Computed values

| Crystal | Symmetry | Theory | Remark | Result |
|---|---|---|---|---|
| orthorhombic strontium iridium silicide (SrIr3Si2) | Imma, No. 74 | DFT (r2SCAN) | - | (ρλ)_max (worst transport axis) 44.8 ×10⁻¹⁶ Ω m² |
| monoclinic C10H16N2O4 | P21, No. 4 | r2SCAN+rVV10 | - | enthalpy of formation -0.24 eV per atom |
| tetragonal YTaRu2 intermetallic | P4/mmm, No. 123 | DFT (r2SCAN) | metallic, and in good metals electrons carry most of the heat | ratio of bulk modulus to shear modulus 2.27; longitudinal wave velocity 4.99 km s⁻¹; transverse elastic wave velocity vt 2.63 km s⁻¹; mean sound velocity vm 2.94 km s⁻¹; TD 336 K; minimum lattice thermal conductivity κ_min 0.84 W/m-K |
| orthorhombic lanthanum scandium germanide (La2ScGe2) | Immm, No. 71 | DFT (r2SCAN) | - | abs(CQ) for Sc 18.5 MHz; max. NQR freq. (Sc) 3.93 MHz; main component Vzz of the EFG tensor at Ge 12.2 ×10²¹ V/m²; quadrupole asymmetry parameter for germanium 0.52; abs(CQ) for Ge 57.6 MHz; max. NQR freq. (Ge) 9.39 MHz |
| orthorhombic rubidium lithium plutonium sulfide (RbLiPuS3) | Cmcm, No. 63 | hybrid DFT (HSE06) | - | calculated electronic band gap 1.57 eV |
| tetragonal Ni5Cu4 intermetallic | I4/mmm, No. 139 | DFT (r2SCAN) | - | net magnetization 0.29 μB per atom |
| NbMnRuGe | F-43m | DFT (r2SCAN) | - | Mn–Ge nearest-neighbor distance 2.62 Å; Nb–Mn nearest-neighbor distance 2.62 Å; Nb–Ru nearest-neighbor distance 2.62 Å |
| Fe5Pd2Pt5 | C2/m | DFT (r2SCAN) | - | average volume per atom 14.2 Å3/atom |